Calculated properties

Within r2SCAN meta-GGA, orthorhombic HgNa2Br4 (space group Cmmm, orthorhombic) is found to have a lattice constant a of 8.426 Å, a lattice constant b of 11.87 Å and a lattice constant c of 4.142 Å.